{"compound": "clean Al(111)", "system": "surface Al atom (bonded to 9 Al, and to N of the adsorbate; level with the adsorbate-free surface's top heavy atom; one of 3 alike) beside the adsorbed product of the step NH2* → NH* + H* (earlier: NH2 is adsorbed alone), adsorbed at a surface density of 0.91 × 10¹⁴ per cm²", "method": "PBEsol ΔSCF on r2SCAN+rVV10 geometries", "remark": "its lab check passed, but had no case like this; the product may have lower forms", "core-level Al 2p3/2 binding energy (from the Fermi level, calibrated to one measured line) [eV]": 72.93, "core-level Al 2p3/2 binding-energy shift (relative to the substrate's own line) [eV]": 0.28}
{"compound": "surface-hydroxylated (0001) α-Al2O3 (areal density of bridging OH = 15.3 nm⁻²)", "system": "Al atom (in a molecule with no bond to the surface; bonded to 3 C) of intact adsorbed Al2Me6, adsorbed at a surface density of 0.73 × 10¹⁴ per cm²", "method": "PBEsol ΔSCF on r2SCAN+rVV10 geometries", "remark": "its lab check passed, but had no case like this; partly dissociated, with a bond stretched by over 18%; its calibration, in a metal, may not carry over", "core-level Al 2p3/2 binding energy (from the vacuum level of the adsorbate-free surface, calibrated to one measured line) [eV]": 76.78}
{"compound": "AlN(10-10) (clean surface)", "system": "surface Al atom (bonded to 3 N, and to N of the adsorbate; 0.1 Å above the adsorbate-free surface's top heavy atom; Al-N 1.87 to 1.89 Å, Al-adsorbate N 1.87 Å; one of 2 alike) beside reacted Sn(NMe2)4 (split into C4H12N2Sn (on Al and N), C2H6N (on Al and N) and C2H6N (on Al)), adsorbed at a surface density of 0.59 × 10¹⁴ per cm²", "method": "HSE06 ΔSCF on r2SCAN+rVV10 geometries", "remark": "its lab check passed, but had no case like this; its calibration, in a metal, may not carry over; other products may be lower", "core-level Al 2p3/2 binding energy (from the vacuum level of the adsorbate-free surface, calibrated to one measured line) [eV]": 77.63}
{"compound": "pristine monoclinic HfO2(-111)", "system": "Al atom (bonded to 3 Cl, and to O of the surface) of intact adsorbed AlCl3, adsorbed at a surface density of 0.76 × 10¹⁴ per cm²", "method": "r2SCAN ΔSCF on r2SCAN+rVV10 geometries", "remark": "its lab check passed, but had no case like this; its calibration, in a metal, may not carry over", "core-level Al 2p3/2 binding energy (from the vacuum level of the adsorbate-free surface, calibrated to one measured line) [eV]": 79.94}
{"compound": "bare Si0.5Ge0.5(100) slab with surface dimers buckled in a p(2 × 2) pattern", "system": "Al atom (in CH3AlCl; bonded to C and Cl, and to Ge of the surface) of reacted AlMe2Cl (split into CH3AlCl (on Ge and Si) and CH3 (on Si)), adsorbed at a surface density of 0.82 × 10¹⁴ per cm²", "method": "r2SCAN ΔSCF on r2SCAN+rVV10 geometries", "remark": "its lab check passed, but had no case like this; one random arrangement of the alloy; its calibration, in a metal, may not carry over; other products may be lower", "core-level Al 2p3/2 binding energy (from the vacuum level of the adsorbate-free surface, calibrated to one measured line) [eV]": 79.24}